First-principles data

1. tetragonal SnO2 (P42/mnm) with 2.08% of the O atoms replaced by H (1.1×10²¹ cm⁻³), periodic array of neutral dopants, at the undoped r2SCAN lattice, no spin-orbit coupling: HSE06 on r2SCAN geometries (remark: this method missed its lab check) optical (conductivity) effective mass of electrons 0.508 m0, plasma energy Ep without background dielectric screening 1.77 eV
2. zincblende GeSi, Be at the Si position, ordered model, charge -2, no free-carrier scattering, 1e20 defects/cm³: r2SCAN + T-matrix and Boltzmann transport (remark: this method missed its lab check on dopants that give free carriers; the change in the bonds probably reaches beyond the atoms calculated; the real, disordered material conducts heat much less well) ⟨τph-def⁻¹⟩ at 0.5 THz (mass difference only) 0.00066 ns⁻¹, ⟨τph-def⁻¹⟩ at 1 THz (mass difference only) 0.011 ns⁻¹, ⟨τph-def⁻¹⟩ at 1.5 THz (mass difference only) 0.059 ns⁻¹, ⟨τph-def⁻¹⟩ at 2 THz (mass difference only) 0.22 ns⁻¹, ⟨τph-def⁻¹⟩ at 3 THz (mass difference only) 2.4 ns⁻¹, ⟨τph-def⁻¹⟩ at 4 THz (mass difference only) 4.1 ns⁻¹
3. bare Pt(111), one impact of a neutral 4 eV Xe atom, incident at 45° from the normal, on a line that passes 1.71 Å from Pt at the top and 0.47 Å from Pt at the top, slab at 0 K, at the moment of the greatest force on the projectile: r2SCAN molecular dynamics (remark: one trajectory, not a mean) force acting on the projectile 5.9 eV/Å, distance from the impinging particle to its closest platinum neighbor 2.33 Å, depth of the impinging particle referenced to the topmost atom of the host (positive downwards) -2.12 Å, projectile kinetic energy 2.31 eV
4. the reaction HCOOH* → COOH* + H* on Rh(111) precovered with 9.9 CO per nm², 1.01 nm² cell: r2SCAN+rVV10//rev-vdW-DF2 (remark: the same calculation in rev-vdW-DF2 missed its lab check on clean surfaces' barriers; the slab's lower magnetic state isn't used; the clean surface's value is doubtful) ETS(covered) − ETS(clean), both relative to the gas phase 0.55 eV
5. surface obtained by adding 10.2 Cl atoms per nm² to pristine Si(100) with tilted dimers in p(2×2) order, one impact of a neutral 25 eV Ar atom, incident along the normal, aimed at a point 0.1 Å from the middle of the widest gap between the top atoms, on a line that passes 0.29 Å from Cl 1.1 Å below the top and 0.60 Å from Si 3.0 Å below the top, slab at 0 K, at the moment of the greatest force on the projectile: r2SCAN (remark: not checked against measurements; one trajectory, not a mean) relative potential energy (reference: substrate at rest, projectile far from the surface) 13.20 eV
6. low-cristobalite SiO2(101) carrying 4.9 single silanol (≡Si–OH) sites per nm², etch step (*O)3Zr(OH) + HF(g) → (*O)3ZrF + H2O(g) (HF replacing OH; Zr in place of the reacting Si atom), 1.63 nm² cell: r2SCAN+rVV10 (remark: the saddle covers only a later part of the step; so low a frequency is only rough) lower limit on the imaginary-mode frequency νi at the saddle point 82 cm^-1
7. m-zirconium(IV) oxide, complex formed by Cl at the O position and an interstitial H atom, in its lowest form at each charge: HSE06 (remark: not checked against measurements) hydrostatic strain-induced shift in formation energy for charge state q = +2 at ΔV/V = -1.5%, with EF at the valence band maximum 78 meV, hydrostatic strain-induced shift in formation energy for charge state q = +2 at ΔV/V = +1.5%, with EF at the valence band maximum -144 meV, formation energy at -2% (001) biaxial strain relative to the unstrained crystal, charge state +2, Fermi level at the valence band maximum 441 meV, formation energy at +2% (001) biaxial strain relative to the unstrained crystal, charge state +2, Fermi level at the valence band maximum -463 meV, formation energy change ΔE_form at the VBM for defect charge +2 (uniaxial stress ∥ [100], -1% strain) -42 meV, formation energy change ΔE_form at the VBM for defect charge +2 (uniaxial stress ∥ [100], +1% strain) 25 meV
8. reaction CHC* → CH* + C* on Al/Sc-terminated Al3Sc(111) precovered with 13.8 Al per nm², 1.16 nm² cell: harmonic transition-state theory on r2SCAN+rVV10//rev-vdW-DF2 (remark: the same calculation in rev-vdW-DF2 missed its lab check on clean surfaces' barriers; the barrier may be too high, as the path starts above the reactants' lowest state) log10(kf/s⁻¹) at 200 °C 3.4, log10(kf/s⁻¹) at 300 °C 5.2, log10(kf/s⁻¹) at 400 °C 6.4, log10(k_rev/s⁻¹) at 300 °C, per site at unit coverages -5.0
9. amorphous MoO3 with 4.1 OH per nm² (a model of molybdenum's native oxide), butanethiol adsorbed, 1.46 nm² cell, gas at 10 Pa: transition-state theory on optB88-vdW//r2SCAN+rVV10 (remark: not checked against measurements; one patch of a glass that a learned potential made) base-10 logarithm of the equilibrium fractional coverage of the intact adsorbate at 250 °C, without reactions -4.5
10. perovskite SrTiO3, (001) film clamped to the lattice of SrIrO3, space group Ima2: PBEsol (remark: not checked against measurements) ω_min of the optical phonons at Γ (20-atom cell, nonanalytic term excluded) 31 cm^-1, max. optical phonon freq. at Γ (20-atom cell, no NAC) 815 cm^-1
11. silicon atom replacing aluminum at the Σ3 [1-10](112) symmetric tilt grain boundary in RhAl of CsCl type, one solute atom per 0.87 nm²: PBEsol (remark: not checked against measurements) segregation energy at the most stable site, relative to a substitutional site in bulk RhAl (negative = favorable segregation) -0.34 eV
12. isolated slab with 8 metal-atom layers built from bulk ferroelectric Pca21 HfO2 in the (101) orientation, polar axis c, at -3% biaxial strain, with 1 × (OH⁻ added on the positive face and H⁺ added on the negative face) per 34 Å² cell: r2SCAN+rVV10 (remark: not checked against measurements) mean bond distance from O to its 2 nearest-neighbor cations at the surface the polarization points toward 2.00 Å, average Bader charge on O atoms bonded to 2 cations at the positively polarized surface -1.27 e, mean bond distance from O to its 3 nearest-neighbor cations at the surface the polarization points toward 2.17 Å, average Bader charge on O atoms bonded to 3 cations at the positively polarized surface -1.32 e, avg. OH–cation bond length (CN 2, positive polar face) 2.20 Å, average net Bader charge of 2-fold cation-coordinated OH at the positive polar surface -0.69 e
13. SiO2 on Si(001), Si dangling bond (backed by three Si, a model of the Pb1 centre) with added O near the interface, 0.7 Å into the Si from interface 2: HSE06 (remark: one site in one model; the passivant also bonds to other atoms; the defect moves or rebonds away from this site) total spin magnetization in charge state +1 0.00 μ_B, O–Si bond length, the shortest bond of the O atom, in charge state +1 1.595 Å, net atomic charge on the O atom from IAO population analysis, charge state +1 -0.85 e
14. interstitial Cl in amorphous In-Ga-Zn oxide (In:Ga:Zn = 1:1:2), at a site where it rests at charge -1 as a chloride ion, with Cl bonded to Zn at 2.42 Å, Zn at 2.57 Å, Zn at 2.78 Å, In at 2.90 Å, Fermi level at the conduction band minimum, against ½Cl2: HISS (remark: a learned potential made the glass; not checked against measurements; one site in one model) E_f (q = -1) -0.85 eV
15. 3C-carborundum, Nb at the C position: r2SCAN with HSE06 band edges (remark: a further charge may be stable) maximum stable charge state, q_max 3 e, lower end of the stable charge-state range 0.00 e
16. layer of adsorbed C5H7O2 on a Ru(10-15) slab, 1.35 nm² cell, acac: acetylacetonate: r2SCAN+rVV10//rev-vdW-DF2 (remark: not checked against measurements; lies above a mixture of thinner and denser layers in rev-vdW-DF2) ΔEf per adsorbate at θ = 3.7 nm⁻² (ref. CH4(g), H2O(g), H2(g)) 4.38 eV
17. zincblende indium monoarsenide, Mg at the In position, charge -1, no free-carrier scattering, 1e20 defects/cm³: r2SCAN + T-matrix and Boltzmann transport (remark: this method missed its lab check on dopants that give free carriers; the change in the bonds probably reaches beyond the atoms calculated; the host's gap nearly or wholly closes in this functional) ⟨τph-def⁻¹⟩ at 0.5 THz (mass difference only) 0.037 ns⁻¹, ⟨τph-def⁻¹⟩ at 1 THz (mass difference only) 0.78 ns⁻¹, ⟨τph-def⁻¹⟩ at 1.5 THz (mass difference only) 7.8 ns⁻¹, ⟨τph-def⁻¹⟩ at 2 THz (mass difference only) 40 ns⁻¹
18. polar orthorhombic (Pca21) Hf0.5Zr0.5O2 with Sc on 3.12% of the cation sites and Ta on 3.12% of the cation sites, stress-free, one quasi-random Hf15Zr15ScTaO64 cell, uniform polarization reversal through the tetragonal structure: PBEsol (remark: not checked against measurements) polarisation switching barrier 59.2 meV per formula unit, total energy change on polarization reversal with the dopant configuration frozen 0.3 meV per formula unit, spontaneous polarisation along c, taken as half the switched charge 54.5 μC/cm2
19. gaseous SnMe3(tBu), name: (tert-butyl)trimethyltin: ωB97X-D3(BJ) zero-point vibrational energy (ZPVE) 6.255 eV
20. indium gallium zinc oxide (space group #10), complex formed by an interstitial F atom and an interstitial F atom, Ga and Zn ordered in rows, charge -1, spin 1/2, about Cs symmetry, nucleus: In with 6 O at 2.14 to 2.24 Å, 3.12 Å from the atom with the most spin: DD-PBE0 on HSE06 geometries (remark: this charge is never the stable one) ∫(ρ↑ − ρ↓) dV over the atom's Voronoi cell -0.003 electrons
21. gas-phase reaction RuO3 → RuO + O2: RPBE//PBE0-D3(BJ) (remark: not checked against measurements; spin-orbit coupling is treated only roughly) ΔHr(T = 298 K) 479.2 kJ/mol
22. single gas-phase pair of neutral Ag and Tl atoms, lowest electronic state found, relative to the separate atoms: scalar-relativistic PBE0 (remark: not checked against measurements) interaction potential at an internuclear distance of 0.4 Å 8401.2 eV, interaction potential at an internuclear distance of 0.45 Å 5866.2 eV, interaction potential at an internuclear distance of 0.5 Å 4232.6 eV, interaction potential at an internuclear distance of 0.6 Å 2363.8 eV, interaction potential at an internuclear distance of 0.7 Å 1367.0 eV, interaction potential at an internuclear distance of 0.8 Å 810.9 eV
23. sinoite (disilicon dinitride oxide), complex formed by C at the N position and a vacancy on the O sublattice, charge 0, spin 1/2, about C1 symmetry, nucleus: O with 2 Si at 1.63 Å, 2.89 Å from the atom with the most spin: HSE06 isotropic hyperfine parameter a for ¹⁷O -5.94 MHz, anisotropic ¹⁷O hyperfine coupling constant b (A∥ = a + 2b) -2.56 MHz, e²qQ/h for ¹⁷O -5.50 MHz, quadrupolar asymmetry parameter ηQ 0.12, ∫(ρ↑ − ρ↓) dV over the atom's Voronoi cell 0.015 electrons, PAW-sphere s spin population of the atom 0.001 electrons
24. Si dangling bond backed by two Si and one Ge near the interface of the HfO2/SiO2 stack on Si0.75Ge0.25(001) strained to Si, 0.4 Å into the Si0.75Ge0.25 from interface 1, the upper (001) face of Si0.75Ge0.25 against SiO2, total charge 0, reaction: Si• + H2O → Si-OH + H: HSE06 + transition-state theory with a kT/h prefactor (remark: one path at one site in one model; the released atom ends up bonded, not free; the start differs between HSE06 and r2SCAN; not checked against measurements) log10 of the ZPE-corrected forward rate constant in s⁻¹ at 125 °C 2.4, log10 of the ZPE-corrected forward rate constant in s⁻¹ at 400 °C 6.9